1. amorphous InGaZnO4 of low density (5.24 g/cm³), Zn atom (bonded to 4 O; 3.65 Å from the defect) at interstitial H (charge -1; as H on metal; nearest metals Zn at 1.7 Å, Zn at 1.8 Å, Ga at 3.3 Å, In at 3.5 Å and In at 3.6 Å): LAK on r²SCAN geometries (remark: such values missed their lab check; a learned potential made the glass; usually not the lowest form at this charge; includes a lasting rearrangement of the glass) C_Q(⁶⁷Zn) 29.8 MHz